DFT results

Calculations on Si on C's site next to interstitial C in C in Fd-3m (charge -2, Cs symmetry) with HSE06 at r2SCAN's lattice yield a minimum C-C bond distance at the defect site of 1.324 Å.